First-principles data

triclinic Br22C10 (P-1, #2), (100) plane strained biaxially by -0.8%
functional: HSE06+D3(BJ)
computed band gap: 0.00 eV

C3H5AuFN (P21/m)
functional: HSE06+D3(BJ)
computed minimum direct band gap: 4.898 eV
directionally averaged hole effective mass (harmonic mean): 1.955 m_e

tetragonal CdP2Sn (P-4m2, #115)
functional: r2SCAN
volume per atom: 25.5 Å³ per atom

L12 Ir3Sc (Pm-3m, #221), external pressure of 2 GPa
functional: PET-OMAD-S (machine-learned potential)
longitudinal wave velocity of the polycrystalline aggregate: 4.866 km s⁻¹
transverse wave speed c_T in a polycrystalline solid: 2.628 km s⁻¹
Debye characteristic temperature from elastic data: 356.9 K

hexagonal GeP2Zr6 (P-62m, #189)
functional: SevenNet-0 (machine-learned potential)
compression modulus: 133 GPa

NpAlGa (P6/mmm), +3.6% biaxial strain in the (0001) plane, other dimensions held
functional: PET-OMat-S (machine-learned potential)
E_strained − E_unstrained: 25.94 meV per atom
average of the two in-plane principal stresses (tension taken as positive): 5.502 GPa

In2Ga2Te3S (Cm)
functional: r2SCAN
remark: doubtful: the cells may differ in a second way, such as a distortion that only some of them made, so their differences needn't come from the stated change
volume per atom: 29.4 Å³ per atom

hexagonal OTi (P-62m, #189)
functional: LDA
remark: doubtful: the average over energy may be far from the value at the Fermi level itself, and can even change the other way
D(E) averaged from about 0.2 eV below to about 0.2 eV above E_F: 0.172 states/eV per atom

RuCo2NiAl2 (P3m1), at 2.5 GPa
functional: LDA
magnetization M: 0.15 μB/atom

Co5Si (Cmmm), spins alternating (100) planes
functional: PBEsol
volume per atom: 10.0 Å³ per atom

Ge4SSe2Te (R3m)
functional: PBEsol
remark: doubtful: it relaxed to a cell whose proportions differ from the given one's by over 8%
E_form: -0.20 eV/atom

Sr2Zn3Al5 (P-4m2), +1.5% biaxial strain in the (110) plane
functional: HSE06
remark: doubtful
D(E) averaged from about 0.2 eV below to about 0.2 eV above E_F: 0.307 states/eV per atom

orthorhombic AgPSe (Pnma, #62), under biaxial strain of +1.6% in the (001) plane, other dimensions fixed
functional: LDA
D(E) averaged from about 0.4 eV below to about 0.4 eV above E_F: 0.160 states/eV per atom

monoclinic C6H7NO3 (P21/m, #11)
functional: HLE17
electron band mass: 3.22 m_e

tetragonal Ga3PtRu2 (P4/mmm, #123)
functional: HSE06
computed band gap: 0.00 eV

rock salt CdTe (Fm-3m, #225), uniaxially strained by +1.6% along [001]
functional: LDA
D(E) averaged from about 0.2 eV below to about 0.2 eV above E_F: 0.508 states/eV per atom
⟨v_F⟩: 5.658 10⁵ m/s

tetragonal AgIn3P2Se2 (P-4m2, #115)
functional: PBEsol
E_form: -0.28 eV/atom

monoclinic CrNi10W (Cm, #8)
functional: HSE06
remark: doubtful
magnetization M: 0.86 μB/atom

cubic ReSTe (F-43m, #216), uniaxially strained by -3% along [110]
functional: r2SCAN
ρ: 8.960 g/cm3
mean nearest-neighbour (NN) spacing: 2.486 Å
d_min(Re–first shell): 2.327 Å
largest Re–ligand distance in the first coordination shell: 2.335 Å
mean lateral strain ε_lat: 0.765 %

tetragonal AuCaMgSi2 (I-4m2, #119)
functional: MACE-MPA-0 (machine-learned potential)
shear modulus (VRH average): 39.31 GPa
aggregate Young's modulus Y (VRH): 100.4 GPa
C11: 130.3 GPa
C12: 34.77 GPa
C13: 49.64 GPa
C33: 150.6 GPa

rhombohedral AuPd4Sb (R-3m, #166)
functional: HLE17
D(E) averaged from about 0.2 eV below to about 0.2 eV above E_F: 0.365 states/eV per atom

orthorhombic Mn3O4Sr (Cmmm, #65)
functional: HSE06
maximum spin magnetic moment on a single atom: 4.218 μB

trigonal F6LiNaTi (P312, #149)
functional: PBEsol
volume per atom: 11.5 Å³ per atom

orthorhombic Au2GeS2Se2Sr (P21212, #18), ordered P21212 structure with 46% unlike-atom pairs
functional: HSE06
remark: doubtful: the cells may differ in a second way, such as a distortion that only some of them made, so their differences needn't come from the stated change
computed band gap: 2.45 eV